{"compound": "tetragonal In3PAs2", "space_group": "#119", "method": "DFT-PBE", "E_f [eV atom⁻¹]": -0.23}
{"compound": "monoclinic Cd5HgS6", "space_group": "#8", "system": "+1.5% equibiaxial strain in (001), other strain components zero", "method": "AM05", "calculated direct band gap [eV]": 0.863}